1. B2 CoAl, 10 GPa: DFT (PBE) DOS near E$_{F}$ (about ±0.2 eV) 0.401 states/eV per atom, average Fermi velocity 3.284 10⁵ m/s
2. ordered Ga$_{2}$S$_{1.5}$Te$_{1.5}$ [C2/m], constrained to the Sb$_{4}$S$_{3}$Te$_{3}$ lattice: DFT-LDA DOS near E$_{F}$ (about ±0.2 eV) 0.442 states/eV per atom
3. rock salt ScBi, +0.5% [111] uniaxial strain: DFT (PBEsol) DOS near E$_{F}$ (about ±0.2 eV) 0.198 states/eV per atom, average Fermi velocity 6.459 10⁵ m/s, strain energy 0.120 meV per atom, σ$_{uniaxial}$ (tensile > 0) 0.306 GPa
4. CuAl$_{3}$ [Pm$\bar{3}$m]: DFT (PBE) DOS near E$_{F}$ (about ±0.2 eV) 0.360 states/eV per atom, average Fermi velocity 12.24 10⁵ m/s, free-carrier plasma energy averaged over all directions 10.53 eV, product of resistivity and electron mean free path, averaged over directions 6.109 10⁻¹⁶ Ω m²
5. Ac$_{3}$Si [P6$_{3}$/mmc]: DFT (r2SCAN) DOS near E$_{F}$ (about ±0.2 eV) 0.903 states/eV per atom
6. ordered Hf$_{0.75}$Ti$_{0.25}$N [C2/m]: DFT (PBE) DOS near E$_{F}$ (about ±0.2 eV) 0.380 states/eV per atom
7. isoferroplatinum (FePt$_{3}$): DFT-LDA (remark: not the ground state) DOS near E$_{F}$ (about ±0.2 eV) 1.250 states/eV per atom, average Fermi velocity 2.850 10⁵ m/s, spin polarisation of the electronic states near the Fermi level -45.16 %, largest atomic spin magnetic moment 3.034 μ_B; vs measured: ordered moment 3.3 μB (Cu3Au type, for Fe, atomically ordered, neutron diffraction)
8. Bi$_{2}$RuFeO$_{6}$ [R3], biaxially strained by -1% in the (0001) plane: DFT (PBEsol) (remark: doubtful: the average over energy may be far from the value at the Fermi level itself, and can even change the other way) DOS near E$_{F}$ (about ±0.2 eV) 0.676 states/eV per atom
9. Si$_{2}$CSn [R3m]: DFT-LDA DOS near E$_{F}$ (about ±0.2 eV) 0.293 states/eV per atom, average Fermi velocity 9.222 10⁵ m/s
10. ordered HfSSe$_{0.5}$Te$_{0.5}$ [P3m1], biaxially strained by +2.4% in the (0001) plane: rSCAN (remark: doubtful) DOS near E$_{F}$ (about ±0.2 eV) 0.199 states/eV per atom
11. NbCr$_{2}$Si$_{6}$ [C222], biaxially strained by -1% in the (001) plane: DFT-LDA DOS near E$_{F}$ (about ±0.2 eV) 0.457 states/eV per atom
12. Fe$_{2}$SiP [Pmc2$_{1}$], FM ordering: DFT (PBE) DOS near E$_{F}$ (about ±0.2 eV) 0.647 states/eV per atom, spin polarisation of the electronic states near the Fermi level -59.48 %, largest atomic spin magnetic moment 0.826 μ_B
13. TiTa$_{2}$NbC$_{4}$ [Cmmm], biaxially strained by -0.8% in the (001) plane: DFT-LDA DOS near E$_{F}$ (about ±0.2 eV) 0.324 states/eV per atom, strain energy 3.129 meV per atom, average in-plane stress (tensile positive) -5.817 GPa
14. SrSnPb$_{2}$ [P4/mmm], 1.5 GPa: DFT (PBEsol) (remark: doubtful) DOS near E$_{F}$ (about ±0.2 eV) 0.327 states/eV per atom, average Fermi velocity 4.969 10⁵ m/s
15. TaTi$_{3}$Si$_{2}$Ge$_{2}$ [Pmmm]: r2SCAN+rVV10 DOS near E$_{F}$ (about ±0.2 eV) 0.542 states/eV per atom
16. MgHfB4 [Pmmm]: SCAN DOS near E$_{F}$ (about ±0.2 eV) 0.204 states/eV per atom
17. SrZn$_{2}$Sb$_{2}$ [P$\bar{3}$m1]: optB88-vdW (remark: doubtful) DOS near E$_{F}$ (about ±0.2 eV) 0.047 states/eV per atom
18. TiPdGe [P$\bar{6}$2m]: DFT (PBEsol) DOS near E$_{F}$ (about ±0.2 eV) 0.494 states/eV per atom
19. GeC [Cm], uniaxial strain ∥ [010]: +2.4%, transverse dimensions constant: DFT (PBE) DOS near E$_{F}$ (about ±0.2 eV) 0.171 states/eV per atom, strain energy 6.828 meV per atom, σ$_{uniaxial}$ (tensile > 0) 6.821 GPa
20. ordered AlP$_{0.5}$As$_{0.5}$ [R$\bar{3}$m], under biaxial strain of +2% in the (0001) plane, other dimensions fixed: DFT (r2SCAN) DOS near E$_{F}$ (about ±0.2 eV) 0.331 states/eV per atom, average Fermi velocity 6.599 10⁵ m/s
21. L12 TaIr3 [Pm-3m], +2.25% biaxial strain in the (001) plane, other dimensions held: DFT (r2SCAN) DOS near E$_{F}$ (about ±0.2 eV) 0.337 states/eV per atom, average Fermi velocity 6.260 10⁵ m/s, strain energy 35.48 meV per atom, average in-plane stress (tensile positive) 16.13 GPa
22. IrCo3 [P-6m2], -2% biaxial strain in the (0001) plane: revTPSS DOS near E$_{F}$ (about ±0.2 eV) 1.053 states/eV per atom, average Fermi velocity 3.036 10⁵ m/s, spin polarisation of the electronic states near the Fermi level -18.90 %, largest atomic spin magnetic moment 1.694 μ_B
23. LiNiO$_{2}$ [C2/m]: DFT (r2SCAN) (remark: doubtful) DOS near E$_{F}$ (about ±0.2 eV) 0.114 states/eV per atom, spin polarisation of the electronic states near the Fermi level 100 %
24. ordered PtGe$_{0.5}$Si$_{0.5}$ [Pmc2$_{1}$], -4.5% [010] uniaxial strain: DFT (PBE) DOS near E$_{F}$ (about ±0.2 eV) 0.242 states/eV per atom, strain energy 15.38 meV per atom, σ$_{uniaxial}$ (tensile > 0) -6.635 GPa